Computed values

With r²SCAN, we obtain for Pd5CaP in P4/mmm a Pd 4d electron count per atom (filled states) of 9.3, an occupied Pd 4d band center relative to the Fermi level of -2.95 eV, a P 3p electron count per atom (filled states) of 3.5 and an occupied P 3p band center relative to the Fermi level of -5.32 eV.
Calculations on TaPd3Zn2 in P4/mmm with r²SCAN yield a Ta 5d electron count per atom (filled states) of 4.0, an occupied Ta 5d band center relative to the Fermi level of -2.47 eV, a Pd 4d electron count per atom (filled states) of 9.4, an occupied Pd 4d band center relative to the Fermi level of -3.64 eV, a Zn 3d electron count per atom (filled states) of 10 and an occupied Zn 3d band center relative to the Fermi level of -7.59 eV.
With r2SCAN+rVV10, we obtain for RhLa5Se4 in I4/mmm a Se 4p electron count per atom (filled states) of 4.5 and an occupied Se 4p band center relative to the Fermi level of -4.32 eV.
With r²SCAN, we obtain for Al4SnO7 in Pmn21 an O 2p electron count per atom (filled states) of 5.2 and an occupied O 2p band center relative to the valence band maximum of -3.25 eV.